First-principles data

formula & functional & remark & E$_{m}$ of the substitutional Sn–Rh vacancy pair [eV] \\
\hline
diffusion of Sn through the fcc Rh lattice & DFT (PBEsol) & the same calculation in r2SCAN missed its lab check & 2.06 \\